Computed values

According to PBEsol on HSE06 geometries, a Ru atom occupying an In lattice site in cubic In2O3 (charge +1, spin 1, on the In site with 6 O at a mean 2.18 Å, about Ci symmetry, nucleus: In with 6 O at 2.12 to 2.30 Å, 3.34 Å from the atom with the most spin, mean of 2 alike) has a quadrupolar coupling constant CQ of ¹¹⁵In of 164 MHz and a Voronoi atomic spin population ρ of 0.013 electrons.